Calculated properties

| compound | space group | case | functional | result |
|---|---|---|---|---|
| In3BN2SbP | Cm | - | PET-OMAD-S (machine-learned potential) | shear modulus (Hill average) 38.55 GPa; Young's modulus (Hill average) 100.7 GPa; Poisson's ratio (Hill average) 0.306; longitudinal speed of sound in a polycrystal 4.785 km/s; transverse speed of sound in a polycrystal 2.530 km/s; elastic Debye temperature 318.5 K |
| NbKTe2 | P63/mmc, hexagonal | - | PET-OMat-S+D3(BJ) (machine-learned potential) | shear modulus (Hill average) 28.81 GPa; Young's modulus (Hill average) 72.67 GPa; elastic constant C11 84.90 GPa; elastic constant C12 38.44 GPa; elastic constant C13 27.45 GPa; elastic constant C33 99.88 GPa |
| BiCa2I | R-3m, rhombohedral | - | PET-MAD-S 1.6 (machine-learned potential) | shear modulus (Hill average) 15.13 GPa; Young's modulus (Hill average) 37.81 GPa; elastic constant C11 47.04 GPa; elastic constant C12 16.32 GPa; elastic constant C13 15.02 GPa; elastic constant C33 40.27 GPa |
| Zn2NbMg | Fm-3m, cubic | - | MACE-MPA-0 (machine-learned potential) | shear modulus (Hill average) 43.88 GPa; Young's modulus (Hill average) 110.0 GPa; elastic constant C11 100.2 GPa; elastic constant C12 61.62 GPa; elastic constant C44 75.32 GPa; Poisson's ratio (Hill average) 0.254 |
| Cu2NiPt | I-4m2, tetragonal | - | EAM (force field) | shear modulus (Hill average) 59.73 GPa; Young's modulus (Hill average) 161.1 GPa; energy relative to the P4/mmm structure -11.36 meV/atom; Poisson's ratio (Hill average) 0.349; longitudinal speed of sound in a polycrystal 4.363 km/s; transverse speed of sound in a polycrystal 2.103 km/s |
| alpha-MgH2 | P42/mnm | at 1.5 GPa | PBEsol | shear modulus (Hill average) 31.71 GPa; Young's modulus (Hill average) 80.35 GPa; elastic constant C11 70.92 GPa; elastic constant C12 50.62 GPa; elastic constant C13 36.19 GPa |
| Ga4GeO4 | I-4 | - | SevenNet-l3i5 (machine-learned potential) | shear modulus (Hill average) 21.57 GPa; Young's modulus (Hill average) 58.36 GPa; elastic constant C11 76.49 GPa; elastic constant C12 50.21 GPa; elastic constant C13 63.02 GPa; elastic constant C33 112.5 GPa |
| Ga3AlN2SbP | Cm | - | PET-OMat-S (machine-learned potential) | shear modulus (Hill average) 33.85 GPa; Young's modulus (Hill average) 89.56 GPa; highest zone-centre vibration of the computed cell 623.7 cm⁻¹; Poisson's ratio (Hill average) 0.323; longitudinal speed of sound in a polycrystal 5.085 km/s; transverse speed of sound in a polycrystal 2.600 km/s |
| Si3GeS4 | Cm, monoclinic | - | rVV10 | shear modulus (Hill average) 20.83 GPa; Young's modulus (Hill average) 51.29 GPa; highest zone-centre vibration of the computed cell 550.2 cm⁻¹; energy of mixing from SiS and GeS in the Cmc21 structure 5.123 meV/atom; Poisson's ratio (Hill average) 0.231 |
| NaLiSe | P4/nmm | - | PBEsol | shear modulus (Hill average) 20.57 GPa; Young's modulus (Hill average) 50.74 GPa; elastic constant C11 66.66 GPa; elastic constant C12 7.21 GPa; elastic constant C13 20.49 GPa |
| NiLaP | I41md, tetragonal | - | MACE-MPA-0 (machine-learned potential) | shear modulus (Hill average) 52.29 GPa; Young's modulus (Hill average) 134.3 GPa; elastic constant C11 168.2 GPa; elastic constant C12 64.39 GPa; elastic constant C13 73.23 GPa; elastic constant C33 176.2 GPa |
| MgCd4S5 | I-4 | - | PET-OMAD-S+D3(BJ) (machine-learned potential) | shear modulus (Hill average) 15.57 GPa; Young's modulus (Hill average) 43.18 GPa; elastic constant C11 80.29 GPa; elastic constant C12 52.83 GPa; elastic constant C13 58.17 GPa; elastic constant C33 74.55 GPa |